Computed values

thermal ALD of TiSi2 on Si-terminated C54-TiSi2(111) from TiCpCl3, then SiH2I2 (doses: 10 Pa for 2 s then 100 Pa for 10 s, with 5 s purges) was studied in a mean-field microkinetic model on rev-vdW-DF2 (worse than guessing on published processes) (remark: this model missed its lab check; the model has no sink for the precursor's carbon, so any that stays limits growth; saturation is unsure, as dense layers rebuild the surface; no growth of TiSi2, with solid C favoured; that may be false, as this functional puts deposition too far uphill; not yet steady), where its net areal density of Si atoms added per cycle at 400 °C equals 0.011 atoms/nm² and its net areal density of Ti atoms added per cycle at 400 °C equals 0.0056 atoms/nm².
Within a mean-field microkinetic model on rev-vdW-DF2 (worse than guessing on published processes), thermally activated (plasma-free) ALD of WSi2 on tetragonal WSi2(112) with Si termination, exposures in the order W(CH3)6, SiCl4, H2 (doses: 10 Pa for 2 s then 100 Pa for 10 s then 100 Pa for 10 s, with 5 s purges) (remark: this model missed its lab check; growth from the precursor alone may be false; the model has no sink for the precursor's carbon, so any that stays limits growth; saturation is unsure, as dense layers rebuild the surface; self-limited growth, off the film's composition, with solid C favoured; the precursor alone deposits more if its residues can form a compound; not yet steady) is found to have a net areal density of Si atoms added per cycle at 300 °C of 0.00 atoms/nm² and a net areal density of W atoms added per cycle at 300 °C of 0.26 atoms/nm².